First-principles data

Task: estimate the harmonic transition-state theory on r2SCAN+rVV10//rev-vdW-DF2 result for the surface reaction CH3CHCHCH2_ads → CH2CHCHCH2_ads + H_ads on single-crystal Ir(100) (remark: the same calculation in rev-vdW-DF2 missed its lab check on barriers).
Answer: log10 of the forward rate constant in s⁻¹ at 200 °C 10.0, log10 of the forward rate constant in s⁻¹ at 300 °C 10.4, log10 of the forward rate constant in s⁻¹ at 400 °C 10.7 and log10 of the backward rate constant in site⁻¹ s⁻¹ at 300 °C and unit coverages 3.4

Task: estimate the harmonic transition-state theory on rev-vdW-DF2 result for the surface reaction Mo(NH3)(PF3)(ads) → Mo(NH3)(ads) + PF3(ads) on Mo/N-terminated β-Mo2N(001) (remark: this method missed its lab check on barriers; only an estimate, as no saddle converged).
Answer: log10 of the forward rate constant in s⁻¹ at 200 °C 12.4, log10 of the forward rate constant in s⁻¹ at 300 °C 12.3, log10 of the forward rate constant in s⁻¹ at 400 °C 12.3 and log10 of the backward rate constant in site⁻¹ s⁻¹ at 300 °C and unit coverages 9.8

Q: What does harmonic transition-state theory on RPBE//rev-vdW-DF2 give for the reaction CH3OH* → CH2OH* + H* on Ru(0001) precovered with 1.3 (Cp) per nm² (1.59 nm² cell)?
A: The log10 of the forward rate constant in s⁻¹ at 200 °C is 3.7, the log10 of the forward rate constant in s⁻¹ at 300 °C is 5.2, the log10 of the forward rate constant in s⁻¹ at 400 °C is 6.2 and the log10 of the backward rate constant in site⁻¹ s⁻¹ at 300 °C and unit coverages is 5.4.

Q: What does harmonic transition-state theory on r2SCAN+rVV10//rev-vdW-DF2 give for the reaction Rh(acac)(cod)* → Rh(CH3C(O)CHC(CH2)O)(cod)* + H* on Rh(211) precovered with 11.2 B per nm² (1.78 nm² cell, acac: acetylacetonate, cod: 1,5-cyclooctadiene) (remark: the same calculation in rev-vdW-DF2 missed its lab check on clean surfaces' barriers; the surface itself rearranges; the slab's lower magnetic state isn't used; may be too fast, as any rise to the separated fragments isn't counted)?
A: The log10 of the forward rate constant in s⁻¹ at 200 °C is 8.3, the log10 of the forward rate constant in s⁻¹ at 300 °C is 9.1, the log10 of the forward rate constant in s⁻¹ at 400 °C is 9.6 and the log10 of the reactive sticking probability at 300 °C is 0.0.

Task: estimate the harmonic transition-state theory on r2SCAN+rVV10//rev-vdW-DF2 result for MoO2(acac)2* → MoO(acac)2* + O* on the Mo(110) surface carrying 4.6 adsorbed H per nm² (1.75 nm² cell, acac: acetylacetonate) (remark: the same calculation in rev-vdW-DF2 missed its lab check on clean surfaces' barriers; an adsorbed state may be short-lived; may be too fast, as any rise to the separated fragments isn't counted).
Answer: log10 of the forward rate constant in s⁻¹ at 200 °C 10.2, log10 of the forward rate constant in s⁻¹ at 300 °C 10.7 and log10 of the forward rate constant in s⁻¹ at 400 °C 11.0

Q: What does harmonic transition-state theory on rev-vdW-DF2 give for the elementary step Al(CH3)2Cl* → Al(CH3)2* + Cl* on NiAl(110) (Al/Ni termination, PF3 precoverage 3.2 nm⁻²) (surface cell area 0.94 nm²) (remark: this method missed its lab check on clean surfaces' barriers; it may split as it lands; no saddle was found on the path; may be too fast, as any rise to the separated fragments isn't counted)?
A: The log10 of the forward rate constant in s⁻¹ at 200 °C is 11.8, the log10 of the forward rate constant in s⁻¹ at 300 °C is 12.1 and the log10 of the forward rate constant in s⁻¹ at 400 °C is 12.3.

Task: estimate the harmonic transition-state theory on RPBE//rev-vdW-DF2 result for the reaction Al(N(CH3)2)3* + NiCl2* → Al(N(CH3)2)3Cl* + NiCl* on Al-terminated Ni2Al3(10-11).
Answer: log10 of the forward rate coefficient in s⁻¹ per surface site at 200 °C, for unit coverages of the reactants -3.9, log10 of the forward rate coefficient in s⁻¹ per surface site at 300 °C, for unit coverages of the reactants -1.2, log10 of the forward rate coefficient in s⁻¹ per surface site at 400 °C, for unit coverages of the reactants 0.7 and log10 of the backward rate constant in site⁻¹ s⁻¹ at 300 °C and unit coverages 6.7

Task: estimate the harmonic transition-state theory on r2SCAN+rVV10//rev-vdW-DF2 result for SiH3Cl* dissociation to SiH3* + Cl* over Cl-precovered (8.1 nm⁻²), Si-terminated tetragonal MoSi2(112) (surface cell area 1.24 nm²) (remark: the same calculation in rev-vdW-DF2 missed its lab check on clean surfaces' barriers; the surface itself rearranges; the layer has a lower arrangement that the search missed; may include a further rebuilding of the surface).
Answer: log10 of the forward rate constant in s⁻¹ at 200 °C -16.2, log10 of the forward rate constant in s⁻¹ at 300 °C -11.3 and log10 of the forward rate constant in s⁻¹ at 400 °C -7.9